First-principles data

CdZnAl4O8 (space group F-43m), +1.5% uniaxial strain along [110] / LDA (remark: doubtful) / hole mass (harmonic mean over directions): 0.867 m_e
KBiSn2O6 (space group Amm2), +2% uniaxial strain along [010], other dimensions held / LDA / hole mass (harmonic mean over directions): 1.661 m_e
InAl2GaAs3Sb (space group P1) / PBEsol / hole mass (harmonic mean over directions): 0.104 m_e
orthorhombic MgSiN2 (space group Pna21), +2% biaxial strain in the (010) plane / LDA / hole mass (harmonic mean over directions): 1.367 m_e / energy relative to the unstrained cell: 7.846 meV/atom / mean in-plane stress, positive in tension: 6.018 GPa
Na2TaNbO6 (space group Pmm2) / PBEsol (remark: doubtful) / hole mass (harmonic mean over directions): 1.587 m_e
Al₂BiSe₄ (space group P4/nnc) / PBEsol (remark: doubtful) / hole mass (harmonic mean over directions): 0.748 m_e
Ba4PbHf5O15 (space group P4/mmm) / PBE / hole mass (harmonic mean over directions): 1.596 m_e
tin monoxide (SnO), two-dimensional crystal, ε = +4.8% along the shortest lattice translation, zero transverse strain / r²SCAN (remark: doubtful) / hole mass (harmonic mean over directions): 3.528 m_e
HfZrGeSiS8 (space group I-4) / PBE (remark: doubtful: the gap is so narrow that the bands may be inverted) / hole mass (harmonic mean over directions): 0.595 m_e
Cd₃ZnSe₄ (space group P3m1), under biaxial strain of -1.5% in the (0001) plane / PBEsol / hole mass (harmonic mean over directions): 0.169 m_e / energy relative to the unstrained cell: 3.698 meV/atom / mean in-plane stress, positive in tension: -1.352 GPa
10H-ZnS (space group P63mc), +1.6% biaxial strain in the (0001) plane, other dimensions held / r²SCAN / hole mass (harmonic mean over directions): 0.439 m_e / energy relative to the unstrained cell: 5.410 meV/atom / mean in-plane stress, positive in tension: 2.911 GPa; vs measured: unstrained ZnS (phase not stated): hole mass = 0.58 m_e (300 K, zincblende and wurtzite not distinguished)
titanium dioxide (TiO₂) (space group P3₂21) / mBJ (remark: doubtful) / hole mass (harmonic mean over directions): 2.401 m_e; vs measured: TiO2 (anatase, I41/amd): hole mass = 0.8 m_e
antimony selenide (Sb₂Se₃) (space group Pnma), under uniaxial strain of +3% in the [010] direction / LDA / hole mass (harmonic mean over directions): 0.347 m_e
WMoSe₄, two-dimensional crystal, ε_biax = +3% in plane / PBEsol (remark: doubtful) / hole mass (harmonic mean over directions): 0.486 m_e
ScPb₂VO₆ (space group Amm2) / LDA / hole mass (harmonic mean over directions): 0.496 m_e
Na₃Li₂F₅ (space group R-3m), under uniaxial strain of +4.5% in the [0001] direction / PBE / hole mass (harmonic mean over directions): 2.721 m_e
PbSnO₂, two-dimensional crystal, in-plane uniaxial ε = +2%, ⊥ shortest lattice translation / LDA / hole mass (harmonic mean over directions): 4.531 m_e / energy relative to the unstrained cell: 0.397 meV/atom / uniaxial stress, positive in tension: 0.154 N/m
lonsdaleite silicon, (10-10) biaxial strain, ε∥ = +1%, ε⊥ = 0 / PBE / hole mass (harmonic mean over directions): 0.256 m_e / energy relative to the unstrained cell: 2.806 meV/atom / mean in-plane stress, positive in tension: 2.166 GPa; vs measured: unstrained Si (Fd-3m): hole mass = 0.52 m_e (density-of-states, heavy and light bands, split-off band excluded)
Ga2AlPAs2 (space group P3m1), -1.5% biaxial strain in the (11-20) plane / PBEsol / hole mass (harmonic mean over directions): 0.156 m_e / energy relative to the unstrained cell: 4.986 meV/atom / mean in-plane stress, positive in tension: -2.464 GPa
lanthanum niobate (LaNbO₄) (space group P-4m2), at 12 GPa / PBE / hole mass (harmonic mean over directions): 1.813 m_e
Na₂BiSbO₆ (space group R3), under biaxial strain of -1% in the (0001) plane / r²SCAN (remark: doubtful) / hole mass (harmonic mean over directions): 5.375 m_e
Pb2CO3Br2 (space group P4/mbm) / PBEsol / hole mass (harmonic mean over directions): 0.843 m_e
aluminum selenide (Al₂Se₃) (space group R3) / PBEsol (remark: doubtful) / hole mass (harmonic mean over directions): 1.124 m_e
Co3InPbS2 (space group R-3m) / PBE (remark: doubtful: the gap is so narrow that the bands may be inverted) / hole mass (harmonic mean over directions): 0.306 m_e